ωB97M-V//r²SCAN+rVV10 gives HfCp(NMe2)3 adsorbed on α-cristobalite SiO2(101) with 4.9 single silanols per nm² (coverage 0.61 per nm², intact) (remark: the same calculation in r2SCAN+rVV10 missed its lab check) an E_ads (negative for stable adsorption) of -1.12 eV.